[harmonic transition-state theory on r2SCAN+rVV10//rev-vdW-DF2] the reaction Ti(CH3CH(CH2)CH3)(N(CH3)2)2Cl* → Ti(N(CH3)2)2Cl* + CH3CH(CH2)CH3* on Al-terminated γ-TiAl(110) (remark: the same calculation in rev-vdW-DF2 missed its lab check on barriers; the energy of spin polarization is rev-vdW-DF2's; the program warned about an electronic state; the slab's lower magnetic state isn't used): log10 of the forward rate constant in s⁻¹ at 200 °C = 7.8, log10 of the forward rate constant in s⁻¹ at 300 °C = 8.8, log10 of the forward rate constant in s⁻¹ at 400 °C = 9.5, log10(k_rev/s⁻¹) at 300 °C, per site at unit coverages = 4.2
[harmonic transition-state theory on r2SCAN+rVV10//rev-vdW-DF2] the reaction MoCl2* + H* → MoCl* + HCl* on Si-terminated hexagonal MoSi2(10-11) (remark: the same calculation in rev-vdW-DF2 missed its lab check on barriers; a bond is so stretched that an adsorbate may be little more than its pieces; the saddle is only one stage's, and another may be higher; the path may not begin at the reactant's pose; DFT didn't follow the whole path): log10(kf/s⁻¹) at 200 °C, per site at unit coverages = -2.1, log10(kf/s⁻¹) at 300 °C, per site at unit coverages = 0.5, log10(kf/s⁻¹) at 400 °C, per site at unit coverages = 2.4
[harmonic transition-state theory on rev-vdW-DF2] surface reaction Ta(NH3)I4(ads) → Ta(NH2)(HI)I3(ads) on N-terminated ε-TaN(10-11) (remark: this method missed its lab check on barriers; only an estimate, as no saddle converged): log10 of the forward rate constant in s⁻¹ at 200 °C = -5.7, log10 of the forward rate constant in s⁻¹ at 300 °C = -2.4, log10 of the forward rate constant in s⁻¹ at 400 °C = 0.0, log10 of the reverse rate coefficient in s⁻¹ at 300 °C = 6.1
[harmonic transition-state theory on r2SCAN+rVV10//rev-vdW-DF2] the reaction RhO(Cp)* → RhO* + (Cp)* on Rh(211) (remark: the same calculation in rev-vdW-DF2 missed its lab check on barriers; a bond is so stretched that an adsorbate may be little more than its pieces; the saddle has no imaginary mode on a rigid slab; the slab's lower magnetic state isn't used): log10 of the forward rate constant in s⁻¹ at 200 °C = 9.4, log10 of the forward rate constant in s⁻¹ at 300 °C = 10.1, log10 of the forward rate constant in s⁻¹ at 400 °C = 10.5
[harmonic transition-state theory on rev-vdW-DF2] AlHI2* → AlI2* + H* on Al/Sc-terminated Al3Sc(111) (remark: this method missed its lab check on barriers): log10 of the forward rate constant in s⁻¹ at 200 °C = 10.1, log10 of the forward rate constant in s⁻¹ at 300 °C = 10.6, log10 of the forward rate constant in s⁻¹ at 400 °C = 11.0, log10(k_rev/s⁻¹) at 300 °C, per site at unit coverages = 9.5, log10 of the reactive sticking probability at 300 °C = 0.0
[harmonic transition-state theory on r2SCAN+rVV10//rev-vdW-DF2] *Ru(OH) → *RuO + *H over Ru(0001) (remark: the same calculation in rev-vdW-DF2 missed its lab check on barriers): log10 of the forward rate constant in s⁻¹ at 200 °C = -0.3, log10 of the forward rate constant in s⁻¹ at 300 °C = 1.8, log10 of the forward rate constant in s⁻¹ at 400 °C = 3.3, log10(k_rev/s⁻¹) at 300 °C, per site at unit coverages = 2.9
[harmonic transition-state theory on optB88-vdW//rev-vdW-DF2] loss of one Cl atom from adsorbed RuCl(CO) to the surface, forming Ru(CO)* and Cl*, on Al-terminated RuAl(100) (remark: the same calculation in rev-vdW-DF2 missed its lab check on barriers): log10 of the forward rate constant in s⁻¹ at 200 °C = 9.5, log10 of the forward rate constant in s⁻¹ at 300 °C = 10.1, log10 of the forward rate constant in s⁻¹ at 400 °C = 10.5, log10(k_rev/s⁻¹) at 300 °C, per site at unit coverages = 7.9
[harmonic transition-state theory on rev-vdW-DF2] the reaction SiH4* → SiH3* + H* on Mo(110) precovered with 3.6 Br per nm², 1.12 nm² cell (remark: this method missed its lab check on clean surfaces' barriers; an adsorbed state may be short-lived; it may split as it lands): log10 of the forward rate constant in s⁻¹ at 200 °C = 12.4, log10 of the forward rate constant in s⁻¹ at 300 °C = 12.5, log10 of the forward rate constant in s⁻¹ at 400 °C = 12.5
[harmonic transition-state theory on RPBE//rev-vdW-DF2] the reaction Al(CH3)3* → Al(CH3)2* + CH3* on Al-terminated θ-CuAl2(001) precovered with 1.6 acac per nm², 1.83 nm² cell, acac: acetylacetonate (remark: the surface itself rearranges; may be too fast, as any rise to the separated fragments isn't counted): log10 of the forward rate constant in s⁻¹ at 200 °C = 8.0, log10 of the forward rate constant in s⁻¹ at 300 °C = 8.7, log10 of the forward rate constant in s⁻¹ at 400 °C = 9.2
[harmonic transition-state theory on r2SCAN+rVV10//rev-vdW-DF2] the reaction SiI3N(C(CH3)(NCH(CH3)2))(CH(CH3)2)* → SiI2N(C(CH3)(NCH(CH3)2))(CH(CH3)2)* + I* on Co/Si-terminated CoSi(100) (remark: the same calculation in rev-vdW-DF2 missed its lab check on barriers; an adsorbate has partly split; a lower, chelated state may have been missed; only an estimate, as no saddle converged; the slab's lower magnetic state isn't used): log10 of the forward rate constant in s⁻¹ at 200 °C = 11.2, log10 of the forward rate constant in s⁻¹ at 300 °C = 11.4, log10 of the forward rate constant in s⁻¹ at 400 °C = 11.5
[harmonic transition-state theory on RPBE//rev-vdW-DF2] the reaction SiHI3* → SiI3* + H* on Si-terminated C49-TiSi2(021) (axes a < c < b) (remark: the reactant is unbound in this method, so this means little): log10 of the forward rate constant in s⁻¹ at 200 °C = 11.4, log10 of the forward rate constant in s⁻¹ at 300 °C = 11.6, log10 of the forward rate constant in s⁻¹ at 400 °C = 11.8
[harmonic transition-state theory on optB88-vdW//rev-vdW-DF2] elementary step WF2* + * → WF* + F* on tetragonal WSi2(112) with Si termination (remark: the same calculation in rev-vdW-DF2 missed its lab check on barriers): log10 of the forward rate constant in s⁻¹ at 200 °C = 11.8, log10 of the forward rate constant in s⁻¹ at 300 °C = 11.9, log10 of the forward rate constant in s⁻¹ at 400 °C = 12.0, log10(k_rev/s⁻¹) at 300 °C, per site at unit coverages = 0.7
[harmonic transition-state theory on rev-vdW-DF2] the reaction IrF* → Ir* + F* on Ir(111) precovered with 2.9 I per nm², 1.03 nm² cell (remark: this method missed its lab check on clean surfaces' barriers): log10 of the forward rate constant in s⁻¹ at 200 °C = -1.2, log10 of the forward rate constant in s⁻¹ at 300 °C = 1.2, log10 of the forward rate constant in s⁻¹ at 400 °C = 2.9, log10(k_rev/s⁻¹) at 300 °C, per site at unit coverages = 9.0
[harmonic transition-state theory on r2SCAN+rVV10//rev-vdW-DF2] fragmentation of Ta(CH3CH(CH2)CH3)I4 into TaI4 and CH3CH(CH2)CH3 (all adsorbed) on the aluminum-terminated (110) facet of Al3Ta (remark: the same calculation in rev-vdW-DF2 missed its lab check on barriers): log10 of the forward rate constant in s⁻¹ at 200 °C = 10.7, log10 of the forward rate constant in s⁻¹ at 300 °C = 11.0, log10 of the forward rate constant in s⁻¹ at 400 °C = 11.3, log10(k_rev/s⁻¹) at 300 °C, per site at unit coverages = 0.7
[harmonic transition-state theory on optB88-vdW//rev-vdW-DF2] CH3CHCHC* → CH2CHCHC* + H* on Al/Ni-terminated NiAl(110) (remark: the same calculation in rev-vdW-DF2 missed its lab check on barriers): log10 of the forward rate constant in s⁻¹ at 200 °C = 5.1, log10 of the forward rate constant in s⁻¹ at 300 °C = 6.5, log10 of the forward rate constant in s⁻¹ at 400 °C = 7.5, log10(k_rev/s⁻¹) at 300 °C, per site at unit coverages = 7.9
[harmonic transition-state theory on RPBE//rev-vdW-DF2] reaction Ti(N(CH3)2)* → Ti(CH3NCH2)* + H* on N/Ti-terminated TiN(100) (remark: the barrier may be too low, as DFT didn't follow the whole path): log10 of the forward rate constant in s⁻¹ at 200 °C = 7.7, log10 of the forward rate constant in s⁻¹ at 300 °C = 8.6, log10 of the forward rate constant in s⁻¹ at 400 °C = 9.3
[harmonic transition-state theory on optB88-vdW//rev-vdW-DF2] dissociation step *CHC → *CH + *C on the (110) facet of IrAl terminated by both Al and Ir (remark: the same calculation in rev-vdW-DF2 missed its lab check on barriers): log10 of the forward rate constant in s⁻¹ at 200 °C = -8.7, log10 of the forward rate constant in s⁻¹ at 300 °C = -4.9, log10 of the forward rate constant in s⁻¹ at 400 °C = -2.2, log10(k_rev/s⁻¹) at 300 °C, per site at unit coverages = 3.4
[harmonic transition-state theory on rev-vdW-DF2] loss of one Cl atom from adsorbed SiClI2 to the surface, forming SiI2* and Cl*, on Si-terminated CoSi2(111) (remark: this method missed its lab check on barriers): log10 of the forward rate constant in s⁻¹ at 200 °C = 9.5, log10 of the forward rate constant in s⁻¹ at 300 °C = 10.1, log10 of the forward rate constant in s⁻¹ at 400 °C = 10.4, log10(k_rev/s⁻¹) at 300 °C, per site at unit coverages = 10.0
[harmonic transition-state theory on r2SCAN+rVV10//rev-vdW-DF2] reaction Co(iPr-amd)2* → Co(CH3CH(CH2)NC(CH3)NCH(CH3)CH3)(iPr-amd)* + H* on Co(0001), iPr-amd: N,N'-diisopropylacetamidinate (remark: the same calculation in rev-vdW-DF2 missed its lab check on barriers; its magnetic state may differ from rev-vdW-DF2's; may be bound too weakly, as this method favours another spin): log10 of the forward rate constant in s⁻¹ at 200 °C = -0.2, log10 of the forward rate constant in s⁻¹ at 300 °C = 1.7, log10 of the forward rate constant in s⁻¹ at 400 °C = 3.1, log10(k_rev/s⁻¹) at 300 °C, per site at unit coverages = -2.9, log10 of the reactive sticking probability at 300 °C = 0.0
[harmonic transition-state theory on optB88-vdW//rev-vdW-DF2] bond scission of adsorbed MoO(OH)Cl2 that gives MoOCl2* and OH* on the Si-terminated (110) surface of Mo3Si (remark: the same calculation in rev-vdW-DF2 missed its lab check on barriers): log10 of the forward rate constant in s⁻¹ at 200 °C = 9.0, log10 of the forward rate constant in s⁻¹ at 300 °C = 9.8, log10 of the forward rate constant in s⁻¹ at 400 °C = 10.3, log10(k_rev/s⁻¹) at 300 °C, per site at unit coverages = 8.4